DFT results

With DFT-PBEsol, we obtain for polar orthorhombic (Pca21) Hf₀.₅Zr₀.₅O₂ with La on 6.25% of the cation sites and Cl on 3.12% of the anion sites (σ = 0, single SQS configuration, Hf₁₅Zr₁₅La₂O₆₂Cl₂) a mean static permittivity (at fixed strain) of 25.1, a static permittivity along the long axis a (at fixed strain) of 22.6, a static permittivity along b (at fixed strain) of 26.5 and a static permittivity along the polar axis c (at fixed strain) of 26.2.